DFT results

| Crystal | Space group | System | Theory | Cell volume per atom [Å³ per atom] |
|---|---|---|---|---|
| Al3As2Sb | Imm2 | +2% [010] uniaxial strain | MACE-MPA-0 (machine-learned potential) | 25.4 |